Relaxed structures from a DFT study of the aqueous oxidation of the Si-Ge bond of Si(OH)-Ge at a corner of a ten-atom cage cut from silicon and capped with H, as on a (111) face, with Si elsewhere (a cluster model of SiGe) by peracetic acid; 3 further explicit waters, multistep oxidation

They can include metastable forms and fragments. Learned potentials proposed many of the starting structures.

The reactants' complex (2 C, 1 Ge, 26 H, 7 O and 9 Si atoms, singlet), relaxed in B3LYP-D4 in a continuum of water:
45
pbc="F F F"
O 1.843 -0.367 -1.539
Si 0.213 -0.392 -1.161
Si -1.049 -1.281 -2.94
Si -3.344 -1.244 -2.433
Si -4.016 0.966 -2.016
Si -2.777 1.838 -0.224
Si -3.167 0.539 1.692
Si -2.547 -1.689 1.295
Si -3.777 -2.529 -0.517
Ge -0.217 -1.791 0.741
Si -0.501 1.816 -0.801
O 4.03 2.198 1.164
O 2.748 2.387 1.767
C 2.299 1.291 2.417
C 0.977 1.559 3.065
O 2.904 0.238 2.451
O 3.324 -2.382 -0.704
O 4.926 -0.918 0.94
O 3.452 1.794 -1.335
H 4.288 -0.357 1.435
H -0.623 -2.684 -3.211
H -0.81 -0.493 -4.183
H -4.116 -1.792 -3.586
H -5.47 0.997 -1.692
H -3.801 1.803 -3.23
H -3.199 3.246 0.036
H -2.401 1.087 2.844
H -4.616 0.604 2.037
H -2.814 -2.51 2.511
H -5.235 -2.488 -0.214
H -3.403 -3.95 -0.762
H 0.148 -3.251 0.375
H 0.638 -1.396 1.96
H -0.311 2.596 -2.058
H 0.306 2.472 0.26
H 3.783 2.056 0.186
H 0.675 2.609 2.973
H 0.228 0.913 2.583
H 1.044 1.269 4.124
H 2.782 -2.958 -0.141
H 2.394 -1.16 -1.259
H 5.438 -0.296 0.402
H 3.931 -1.903 -0.08
H 2.846 1.014 -1.435
H 2.98 2.54 -1.736

The products' complex (2 C, 1 Ge, 26 H, 7 O and 9 Si atoms, singlet), relaxed in B3LYP-D4 in a continuum of water:
45
pbc="F F F"
O 1.023 2.275 -1.211
Si 0.139 0.873 -1.129
Si -2.09 1.371 -0.505
Si -3.531 -0.484 -0.642
Si -3.242 -1.651 -2.657
Si -0.984 -2.24 -2.908
Si -0.277 -3.543 -1.077
Si -0.924 -2.751 1.044
Si -3.154 -2.028 1.085
Ge 0.452 -0.869 1.589
Si 0.212 -0.237 -3.192
O 0.851 -0.172 -0.071
O 0.391 3.81 0.909
C 0.588 3.395 2.055
C -0.391 3.599 3.172
O 1.656 2.706 2.39
O 3.351 2.277 0.493
O 4.589 -0.1 1.031
O 3.185 -1.38 -0.918
H 0.846 2.936 -0.492
H -2.165 1.945 0.866
H -2.587 2.403 -1.458
H -4.94 -0.001 -0.544
H -4.102 -2.867 -2.641
H -3.66 -0.81 -3.814
H -0.832 -3.09 -4.126
H 1.202 -3.711 -1.103
H -0.882 -4.895 -1.244
H -0.702 -3.819 2.06
H -4.068 -3.19 0.904
H -3.439 -1.419 2.413
H -0.255 0.266 2.351
H 1.834 -1.177 2.187
H 1.614 -0.508 -3.611
H -0.452 0.557 -4.263
H 2.316 -0.994 -0.66
H -0.956 2.659 3.295
H 0.129 3.804 4.118
H -1.093 4.405 2.927
H 2.304 2.556 1.608
H 2.783 2.114 -0.285
H 4.262 -0.423 1.885
H 3.807 1.416 0.683
H 4.137 -0.667 0.357
H 3.055 -2.339 -0.871

An intermediate (2 C, 1 Ge, 26 H, 7 O and 9 Si atoms, singlet), relaxed in B3LYP-D4 in a continuum of water:
45
pbc="F F F"
O -2.68 -0.62 -0.268
Si -0.976 -0.406 -0.34
Si -0.096 1.108 -1.915
Si 2.19 0.779 -2.353
Si 3.369 0.38 -0.366
Si 2.637 -1.612 0.63
Si 2.873 -3.378 -0.896
Si 1.494 -2.927 -2.736
Si 2.428 -1.057 -3.792
Ge -0.725 -2.379 -1.967
Si 0.376 -1.478 1.263
O -1.401 1.029 0.883
O -0.159 1.629 1.255
C -0.102 1.966 2.552
C 1.238 2.538 2.895
O -1.021 1.807 3.336
O -3.221 2.94 0.287
O -4.44 0.775 0.973
O -3.502 0.607 3.325
H -3.048 -1.31 -0.838
H -0.293 2.536 -1.53
H -0.822 0.923 -3.207
H 2.741 2.005 -3.007
H 4.825 0.271 -0.668
H 3.198 1.524 0.572
H 3.465 -1.882 1.844
H 2.474 -4.65 -0.23
H 4.298 -3.523 -1.312
H 1.517 -4.092 -3.673
H 3.866 -1.279 -4.118
H 1.724 -0.762 -5.073
H -1.267 -3.738 -1.409
H -1.539 -2.214 -3.295
H 0.314 -0.858 2.618
H -0.115 -2.878 1.43
H -2.415 2.375 0.404
H 1.823 1.745 3.389
H 1.781 2.873 2.003
H 1.105 3.365 3.607
H -3.248 3.164 -0.656
H -4.147 1.704 0.669
H -3.792 0.162 0.469
H -4.133 0.714 1.962
H -2.611 1.031 3.269
H -3.982 1.096 4.011

A reactant or product on its own (1 Ge, 16 H, 2 O and 9 Si atoms, singlet), relaxed in B3LYP-D4 in a continuum of water:
28
pbc="F F F"
O -1.181 -3.247 -1.899
Si -0.563 -1.957 -1.048
O 0.689 -1.278 -1.854
Ge 1.166 0.275 -2.694
Si 1.559 1.832 -0.917
Si 2.51 0.673 0.896
Si 1.002 -0.635 2.14
Si -0.945 0.586 2.618
Si -1.941 1.316 0.621
Si -0.473 2.861 -0.357
Si -2.407 -0.507 -0.789
Si 0.36 -2.594 1.017
H -0.617 -4.028 -2.021
H -0.008 0.629 -3.629
H 2.414 -0.124 -3.501
H 2.528 2.853 -1.409
H 3.625 -0.177 0.394
H 3.099 1.688 1.815
H 1.683 -0.989 3.421
H -0.623 1.77 3.462
H -1.89 -0.276 3.381
H -3.222 2.014 0.933
H -1.07 3.455 -1.585
H -0.222 3.964 0.612
H -3.515 -1.286 -0.165
H -2.887 -0.012 -2.11
H -0.616 -3.332 1.867
H 1.544 -3.474 0.8
